DFT results

(1 1 0)-oriented orthorhombic LiNO₃·3H₂O surface (Cmcm), outermost layer half a layer of Li, subsurface 2 O, from the bulk band edges | DFT-HSE06 | valence band maximum below the vacuum level 8.48 eV
Pb5Zr2Ti3O15 (Pmm2), (010) surface, ending in half a plane of PbO over ZrO2, PbO and TiO2, from the bulk band edges | DFT-HSE06 | valence band maximum below the vacuum level 6.09 eV
(1 0 0)-oriented orthorhombic MgCd₃Te₄ surface (Amm2), outermost layer Cd₂Te₂, subsurface MgCdTe₂, from the bulk band edges | r²SCAN+rVV10 | valence band maximum below the vacuum level 5.70 eV
(1 1 1̄)-oriented monoclinic K₃FeO₃ surface (C2/m), outermost layer K, subsurface K₂O, from the bulk band edges | DFT-HSE06 | valence band maximum below the vacuum level 3.40 eV